Simulation summary

Q: What does PET-OMat-S (machine-learned potential) give for Sn3Cu2Au(11-20) surface in No. 148 (10.9 Å thin film)?
A: The E_surf is 0.64 J/m^2.

Q: What does r2SCAN+rVV10 give for Ir2LaMg4(100) surface in No. 136 (8.4 Å thin film) (remark: doubtful: it includes the strain energy of another functional's geometry)?
A: The E_surf is 1.49 J/m^2.

Task: estimate the r²SCAN result for the (110) surface of Fe5CoNi4 in P4/mmm (5.2 Å film).
Answer: E_surf 2.54 J/m^2

Task: estimate the GGA-PBEsol result for MnSe2O5(001) surface in No. 15 (12.7 Å thin film).
Answer: E_surf 0.20 J/m^2